First-principles data

(001)-oriented tetragonal NiBi2O6 surface (P4_2/mnm, #136), 19.5 Å thick film by LDA -> net magnetic moment 0.07 μB/atom
RuNi5 (Pmmn), (010) surface, 11.2 Å film by HSE06 -> net magnetic moment 1.06 μB/atom
NbFe4B2, (100)-oriented film, slab thickness of about 8 Å, indexed in the ordered cell, Fe atoms nearest the surface replaced with Co by r2SCAN -> net magnetic moment 1.15 μB/atom
FeCo8 (I4/mmm) by vdW-DF-cx+SOC -> net magnetic moment 1.70 μB/atom
HfIrCoIn (F-43m) by PBEsol -> net magnetic moment 0.26 μB/atom
CaMnIrO4 (P2/m) by AM05 -> net magnetic moment 0.57 μB/atom
(11-20)-oriented hexagonal Co2PdNi surface (P-6m2, #187), 5.1 Å thick film by r2SCAN -> net magnetic moment 1.25 μB/atom
(001)-oriented orthorhombic Ti6Co5Cu surface (Immm, #71), 12.5 Å thick film by PBEsol -> net magnetic moment 0.06 μB/atom
Y2RuCo, (110)-oriented film, approx. thickness 7 Å, Pt instead of the outermost Co by HSE06 -> net magnetic moment 0.21 μB/atom
orthorhombic TiV2Ta3Ge3 (Amm2, #38) by PBEsol -> net magnetic moment 0.25 μB/atom
(110)-oriented cubic TiMnFePt surface (F-43m, #216), 8.5 Å thick film by AM05 (remark: doubtful) -> net magnetic moment 1.12 μB/atom
Fe7Ni3, (100)-oriented film, thickness ≈ 13 Å, indexed as {110} in the underlying cubic cell by PBEsol -> net magnetic moment 1.93 μB/atom
(100)-oriented tetragonal BaCrS2 surface (P4/nmm, #129), 4.5 Å thick film by r2SCAN -> net magnetic moment 1.00 μB/atom
tetragonal FePt2 (I4_1/amd, #141) by HSE06 -> net magnetic moment 1.38 μB/atom
(010)-oriented monoclinic Ti5CrN6 surface (C2/m, #12), 4.4 Å thick film by r2SCAN (remark: not the ground state) -> net magnetic moment 0.00 μB/atom
hexagonal MgFe2 (P6_3/mmc, #194) by r2SCAN -> net magnetic moment 1.65 μB/atom
Hf2WTiO8 (Cmm2) by HISS -> net magnetic moment 0.17 μB/atom
(001)-oriented monoclinic VSnS4 surface (P2_1/c, #14), 12.4 Å thick film by PBEsol -> net magnetic moment 0.15 μB/atom
MnBr2 (P63mc), sheet, 1 layer by rev-vdW-DF2 -> net magnetic moment 1.67 μB/atom
orthorhombic Nb3HfV2GeSi2 (Amm2, #38) by optPBE-vdW -> net magnetic moment 0.19 μB/atom
fluorite-type NpH2 by r2SCAN (remark: not the ground state; doubtful: the cells may be in different spin or electronic states, so their differences needn't come from the stated change) -> net magnetic moment 1.26 μB/atom
(001)-oriented orthorhombic Gd2S3 surface (Pnma, #62), 15.1 Å thick film by r2SCAN -> net magnetic moment 2.80 μB/atom
MgNi5, (010)-oriented film, approx. thickness 11 Å, Au instead of the outermost Ni by HSE06 -> net magnetic moment 0.33 μB/atom
MnFe2Ge, (110)-oriented film, approx. thickness 8 Å, Co instead of the outermost Fe by HSE06 -> net magnetic moment 2.13 μB/atom
(110)-oriented tetragonal Pt3Ni5 surface (P4/mmm, #123), 7.5 Å thick film by r2SCAN -> net magnetic moment 0.71 μB/atom
trigonal CoPt2Ni3 (P-3m1, #164) by PBEsol -> net magnetic moment 0.73 μB/atom
(101)-oriented tetragonal Co5Si surface (P4/mmm, #123), 5.0 Å thick film by LDA -> net magnetic moment 1.07 μB/atom
hexagonal Mg2FeGa3 (P6_3/mmc, #194) by HSE06 -> net magnetic moment 0.37 μB/atom
MnB4, (010)-oriented film, approx. thickness 11 Å, Ga instead of the outermost B by r2SCAN (remark: doubtful) -> net magnetic moment 0.02 μB/atom
rhombohedral Sc3MnNi6Cu6 (R3, #146) by PBEsol -> net magnetic moment 0.23 μB/atom
(001)-oriented monoclinic MnPt6Ni5 surface (P2/m, #10), 19.4 Å thick film by HSE06 -> net magnetic moment 1.00 μB/atom
tetragonal Cu4MnTe4 (I-42m, #121) by HSE06 -> net magnetic moment 0.39 μB/atom